r2SCAN+rVV10 predicts that a-SnAlOx (Sn:Al = 79:21) (remark: a learned potential made the glass) has a harmonic specific heat at 100 K of 0.158 J/(g K), a harmonic specific heat at 150 K of 0.244 J/(g K), a harmonic specific heat at 200 K of 0.313 J/(g K), a harmonic specific heat at 250 K of 0.367 J/(g K), a harmonic specific heat at 300 K of 0.407 J/(g K) and a harmonic specific heat at 400 K of 0.459 J/(g K).
r²SCAN predicts that W–Ta amorphous alloy (79 at.% W and 21 at.% Ta) (remark: a learned potential made the glass; some cells are partly ordered) has a harmonic specific heat at 500 K of 0.134 J/(g K) and a harmonic specific heat at 600 K of 0.135 J/(g K).
r2SCAN+rVV10 gives amorphous In71W16Zn13 oxide (remark: a learned potential made the glass) a harmonic specific heat at 100 K of 0.166 J/(g K), a harmonic specific heat at 150 K of 0.236 J/(g K), a harmonic specific heat at 200 K of 0.289 J/(g K), a harmonic specific heat at 250 K of 0.328 J/(g K), a harmonic specific heat at 300 K of 0.356 J/(g K) and a harmonic specific heat at 400 K of 0.391 J/(g K).
r2SCAN+rVV10 predicts that a-HfAlOx (Hf:Al = 78:22) (remark: a learned potential made the glass) has a harmonic specific heat at 500 K of 0.363 J/(g K) and a harmonic specific heat at 600 K of 0.377 J/(g K).
r2SCAN+rVV10 predicts that amorphous Mg38Al31Si20Na11 oxide (remark: a learned potential made the glass) has a harmonic specific heat at 100 K of 0.286 J/(g K), a harmonic specific heat at 150 K of 0.468 J/(g K), a harmonic specific heat at 200 K of 0.618 J/(g K), a harmonic specific heat at 250 K of 0.737 J/(g K), a harmonic specific heat at 300 K of 0.830 J/(g K) and a harmonic specific heat at 400 K of 0.959 J/(g K).
r2SCAN+rVV10 gives a-Ge–Sb–Se (21 at.% Ge, 25 at.% Sb and 54 at.% Se) (remark: a learned potential made the glass) a harmonic specific heat at 100 K of 0.207 J/(g K), a harmonic specific heat at 150 K of 0.241 J/(g K), a harmonic specific heat at 200 K of 0.257 J/(g K), a harmonic specific heat at 250 K of 0.266 J/(g K), a harmonic specific heat at 300 K of 0.270 J/(g K) and a harmonic specific heat at 400 K of 0.275 J/(g K).
r2SCAN+rVV10 gives a-Al-Mg-O-N (cation ratio Al:Mg = 53:47, N/(N+O) = 0.09) (remark: a learned potential made the glass) a harmonic specific heat at 500 K of 1.05 J/(g K) and a harmonic specific heat at 600 K of 1.10 J/(g K).
r²SCAN gives Co–Zr–Ta–Fe amorphous alloy (63 at.% Co, 14 at.% Zr, 12 at.% Ta and 11 at.% Fe) (remark: a learned potential made the glass; some cells are partly ordered) a harmonic specific heat at 100 K of 0.195 J/(g K), a harmonic specific heat at 150 K of 0.251 J/(g K), a harmonic specific heat at 200 K of 0.278 J/(g K), a harmonic specific heat at 250 K of 0.292 J/(g K), a harmonic specific heat at 300 K of 0.300 J/(g K) and a harmonic specific heat at 400 K of 0.308 J/(g K).